Calculated properties

* elementary step c-(CH2CHCHCHCHCH)* → C6H6* + H* over Ir(211): harmonic transition-state theory on optB88-vdW//rev-vdW-DF2 (remark: the same calculation in rev-vdW-DF2 missed its lab check on barriers) base-10 logarithm of the forward reaction rate constant in s⁻¹ at 200 °C 7.9, base-10 logarithm of the forward reaction rate constant in s⁻¹ at 300 °C 8.9, base-10 logarithm of the forward reaction rate constant in s⁻¹ at 400 °C 9.7, base-10 logarithm of the per-site reverse rate constant in s⁻¹ at 300 °C and unit coverages 4.1
* SiF2I + Cl⁻ channel of DEA to gaseous SiF2ClI: CCSD(T)//ωB97X-D3(BJ) (remark: not checked against measurements) 0 K thermochemical threshold energy 1.26 eV
* interstitial O near the interface of amorphous HfO2 on amorphous In3GaZn2O8, 0.4 Å into the amorphous In3GaZn2O8 from interface 1, bonded to 1 Hf + 1 O + 2 Zn at charge 0, bonded to 2 In + 2 Zn at charge -2: hybrid DFT (HSE06) (remark: one site in one model; the glass itself may hold the carrier; not converged with the cell's size; this method missed its lab check; includes rebonding) configuration-coordinate difference ΔQ between the 0 and -2 charge states 18.2 amu^½ Å
* surface reaction Ta(CH3)3Cl2* + AlH2* ⟶ Ta(CH3)3Cl* + AlH2Cl* on the Al-terminated Al3Ta(110) slab: harmonic transition-state theory on optB88-vdW//rev-vdW-DF2 (remark: the same calculation in rev-vdW-DF2 missed its lab check on barriers; an adsorbed state has a lower form, perhaps behind a barrier; the path may rise further; only an estimate, as no saddle converged) log10 of the forward reaction rate per site in s⁻¹ at unit coverages and 200 °C 9.8, log10 of the forward reaction rate per site in s⁻¹ at unit coverages and 300 °C 10.0, log10 of the forward reaction rate per site in s⁻¹ at unit coverages and 400 °C 10.1